compound; symmetry; system; theory; density of states within about 0.2 eV of the Fermi level [states/eV per atom]
AuCdSn2; P-3m1; (10-10) surface, 15.6 Å film; WC; 0.377